crystal & symmetry & system & method & result \\
\hline
InOCl & #59 & at 600 K & r2SCAN+rVV10 & cubic forces at classical thermal displacements percent of harmonic 24; four phonon percent of heat carrying phonons scattering 26; tunnelling percent of conductivity 4 \\
CeHf$_{7}$O$_{16}$ & #2 & at 300 K & r2SCAN meta-GGA & cubic forces at classical thermal displacements percent of harmonic 12; four phonon percent of heat carrying phonons scattering 7 \\
CuAlTeSe & #24 & at 600 K & r2SCAN meta-GGA & cubic forces at classical thermal displacements percent of harmonic 29; four phonon percent of heat carrying phonons scattering 22; tunnelling percent of conductivity 6 \\
Ca3Al2P4 & C2/c & at 600 K & r2SCAN meta-GGA & cubic forces at classical thermal displacements percent of harmonic 24; four phonon percent of heat carrying phonons scattering 23; tunnelling percent of conductivity 30 \\
Pr$_{2}$ZrS$_{5}$ & #62 & at 600 K & r2SCAN meta-GGA & cubic forces at classical thermal displacements percent of harmonic 22; four phonon percent of heat carrying phonons scattering 6; tunnelling percent of conductivity 22 \\
La$_{4}$O$_{4}$Se$_{3}$ & #38 & at 600 K & r2SCAN meta-GGA & cubic forces at classical thermal displacements percent of harmonic 23; four phonon percent of heat carrying phonons scattering 11; tunnelling percent of conductivity 13 \\
BaBiBO4 & P21/m & at 600 K & r2SCAN meta-GGA & cubic forces at classical thermal displacements percent of harmonic 19; four phonon percent of heat carrying phonons scattering 26; tunnelling percent of conductivity 26 \\
VO$_{2}$ & #62 & at 300 K & r2SCAN+U & cubic forces at classical thermal displacements percent of harmonic 15; four phonon percent of heat carrying phonons scattering 13; tunnelling percent of conductivity 3 \\